Computed values

Calculations on ScZnGa (space group P63/mmc, #194) with r²SCAN yield a Sc 3d orbital occupancy per atom of 2.0, a normalized first moment of the occupied Sc 3d projected density of states about EF of -1.76 eV, a Zn 3d orbital occupancy per atom of 9.9, a normalized first moment of the occupied Zn 3d projected density of states about EF of -7.56 eV, a Ga 4s orbital occupancy per atom of 1.3 and a normalized first moment of the occupied Ga 4s projected density of states about EF of -6.84 eV.
With r²SCAN+U, we obtain for Na3Sc3VO8 (space group R-3m, #166) an effective mass of electrons of 8.90 m₀.